First-principles data

Q: What does LDA give for the Mo2WC3 (11-20) surface (P-6m2, No. 187) (8.6 Å thick layer)?
A: The nearest-neighbor distance averaged over all atoms is 2.106 Å, the slab thickness between the outermost nuclei is 7.021 Å and the smallest interatomic separation is 2.012 Å.

Q: What does GGA-PBEsol give for the rhombohedral perovskite lanthanum cobaltite (11-20) surface (5.4 Å thick layer)?
A: The nearest-neighbor distance averaged over all atoms is 1.959 Å, the slab thickness between the outermost nuclei is 4.673 Å and the smallest interatomic separation is 1.839 Å.

Task: estimate the GGA-PBEsol result for the (110) surface of Pd2LiBi (Fm-3m) (6.8 Å film).
Answer: nearest-neighbor distance averaged over all atoms 2.654 Å, slab thickness between the outermost nuclei 4.903 Å and smallest interatomic separation 2.502 Å

Task: estimate the GGA-PBEsol result for the PtTe (10-11) surface (R-3m, No. 166) (6.8 Å thick layer).
Answer: nearest-neighbor distance averaged over all atoms 2.586 Å, slab thickness between the outermost nuclei 4.889 Å and smallest interatomic separation 2.547 Å

Q: What does GGA-PBEsol give for the (100) surface of NbCoNiSi2 (I-4m2) (3.6 Å film)?
A: The nearest-neighbor distance averaged over all atoms is 2.279 Å, the slab thickness between the outermost nuclei is 2.455 Å and the smallest interatomic separation is 2.199 Å.

Task: estimate the rev-vdW-DF2 result for a two-dimensional crystal of iron oxychloride (Pmmn, No. 59) (layer count 2).
Answer: nearest-neighbor distance averaged over all atoms 2.049 Å, out-of-plane distance between the outermost atoms 12.96 Å and average spacing between neighboring layers 7.811 Å

Q: What does GGA-PBE give for the rock-salt scandium nitride (001) surface (Fm-3m, No. 225) (20.3 Å thick layer)?
A: The nearest-neighbor distance averaged over all atoms is 2.230 Å, the slab thickness between the outermost nuclei is 17.98 Å and the smallest interatomic separation is 2.185 Å.

Task: estimate the GGA-PBE result for the Mg2PCl (11-20) surface (P3m1, No. 156) (11.9 Å thick layer).
Answer: nearest-neighbor distance averaged over all atoms 2.490 Å, slab thickness between the outermost nuclei 10.93 Å and smallest interatomic separation 2.448 Å

Q: What does GGA-PBE give for the LiInO (110) surface (P4/mmm, No. 123) (6.4 Å thick layer)?
A: The nearest-neighbor distance averaged over all atoms is 2.128 Å, the slab thickness between the outermost nuclei is 4.676 Å and the smallest interatomic separation is 1.957 Å.

Q: What does PBE+D3(BJ) give for a two-dimensional crystal of Bi3SbTe6 (Pm, No. 6) (1 ML)?
A: The nearest-neighbor distance averaged over all atoms is 3.055 Å, the out-of-plane distance between the outermost atoms is 7.559 Å, the a is 4.318 Å and the b is 7.487 Å.

Task: estimate the GGA-PBE result for the (001) surface of Fe4Co (I4/mmm) (21.4 Å film).
Answer: nearest-neighbor distance averaged over all atoms 2.451 Å, slab thickness between the outermost nuclei 19.96 Å and smallest interatomic separation 2.446 Å

Task: estimate the GGA-PBEsol result for the Ruddlesden-Popper barium orthostannate (001) surface (19.9 Å thick layer).
Answer: nearest-neighbor distance averaged over all atoms 2.250 Å, slab thickness between the outermost nuclei 17.39 Å and smallest interatomic separation 2.048 Å

Task: estimate the LDA result for the (110) surface of Ag (Fm-3m) (4.2 Å film).
Answer: nearest-neighbor distance averaged over all atoms 2.736 Å, slab thickness between the outermost nuclei 2.704 Å and smallest interatomic separation 2.704 Å

Task: estimate the GGA-PBE result for the (110) surface of MnCo2Pd (P4mm) (5.8 Å film).
Answer: nearest-neighbor distance averaged over all atoms 2.461 Å, slab thickness between the outermost nuclei 4.179 Å and smallest interatomic separation 2.299 Å

Q: What does GGA-PBE give for the (100) surface of Cd2ZnS3 (I-4m2) (8.1 Å film)?
A: The nearest-neighbor distance averaged over all atoms is 2.413 Å, the slab thickness between the outermost nuclei is 6.543 Å and the smallest interatomic separation is 2.312 Å.

Task: estimate the PBE+D3(BJ) result for a two-dimensional crystal of SnSSe (P3m1, No. 156) (layer count 3).
Answer: nearest-neighbor distance averaged over all atoms 2.638 Å, out-of-plane distance between the outermost atoms 14.83 Å and average spacing between neighboring layers 5.851 Å